Computed values

1. Cu2ZnSn0.75Ge0.25S4 (I-4), random solid solution: DFT (r2SCAN) mean nearest-neighbour Sn–S distance 2.43 Å, mean nearest-neighbour Ge–S distance 2.27 Å
2. Cu2ZnSi0.875Ge0.125S4 (Pmn21), random solid solution: DFT (r2SCAN) mean nearest-neighbour Si–S distance 2.15 Å, mean nearest-neighbour Ge–S distance 2.24 Å
3. CoCuMnSn (Fm-3m), random solid solution: DFT (r2SCAN) mean nearest-neighbour Co–Mn distance 2.62 Å, mean nearest-neighbour Co–Sn distance 2.63 Å, mean nearest-neighbour Cu–Mn distance 2.66 Å, mean nearest-neighbour Cu–Sn distance 2.65 Å
4. Cu2MgSiSe2S2 (Pmn21), random solid solution: DFT (r2SCAN) mean nearest-neighbour Cu–Se distance 2.42 Å, mean nearest-neighbour Cu–S distance 2.30 Å, mean nearest-neighbour Mg–Se distance 2.58 Å, mean nearest-neighbour Mg–S distance 2.48 Å, mean nearest-neighbour Si–Se distance 2.28 Å, mean nearest-neighbour Si–S distance 2.16 Å
5. ZnGe0.875Si0.125P2 (I-42d), random solid solution: DFT (r2SCAN) mean nearest-neighbour Ge–P distance 2.33 Å, mean nearest-neighbour Si–P distance 2.27 Å
6. Bi2Fe2Al2O9 (Pbam), random solid solution: r²SCAN+U mean nearest-neighbour Fe–O distance 1.96 Å, mean nearest-neighbour Al–O distance 1.86 Å
7. Ta2B0.5Co0.5 (I4/mcm), random solid solution: DFT (r2SCAN) mean nearest-neighbour Ta–B distance 2.51 Å, mean nearest-neighbour Ta–Co distance 2.58 Å, average NN distance d(B–B) 2.65 Å, mean nearest-neighbour B–Co distance 2.35 Å, average NN distance d(Co–Co) 2.43 Å
8. GdTi0.5Al0.5O3 (Pnma), random solid solution: r²SCAN+U mean nearest-neighbour Ti–O distance 2.03 Å, mean nearest-neighbour Al–O distance 1.94 Å
9. Y0.375Bi0.625VO4 (I41/amd), random solid solution: DFT (r2SCAN) mean nearest-neighbour Y–O distance 2.38 Å, mean nearest-neighbour Bi–O distance 2.44 Å
10. MgGe0.25Si0.75As2 (I-42d), random alloy: DFT (r2SCAN) mean nearest-neighbour Ge–As distance 2.43 Å, mean nearest-neighbour Si–As distance 2.36 Å
11. In6W0.5Te0.5O12 (R-3), random solid solution: DFT (r2SCAN) mean nearest-neighbour W–O distance 1.93 Å, mean nearest-neighbour Te–O distance 1.94 Å
12. Ti0.25Mn0.75B2 (P6/mmm), random solid solution: DFT (r2SCAN) mean nearest-neighbour Ti–B distance 2.34 Å, mean nearest-neighbour Mn–B distance 2.32 Å
13. CaGe0.733Sn0.267 (Cmcm), random alloy: DFT (r2SCAN) average NN distance d(Ge–Ge) 2.61 Å, mean nearest-neighbour Ge–Sn distance 2.74 Å, average NN distance d(Sn–Sn) 2.88 Å
14. La0.625Bi0.375VO4 (I41/amd), random solid solution: DFT (r2SCAN) mean nearest-neighbour La–O distance 2.51 Å, mean nearest-neighbour Bi–O distance 2.46 Å
15. GaAlO3 (C2/m), random solid solution: DFT (r2SCAN) mean nearest-neighbour Ga–O distance 1.93 Å, mean nearest-neighbour Al–O distance 1.87 Å
16. Ni3Si0.75Ge0.25 (Pm-3m), random solid solution: DFT (r2SCAN) mean nearest-neighbour Ni–Si distance 2.45 Å, mean nearest-neighbour Ni–Ge distance 2.48 Å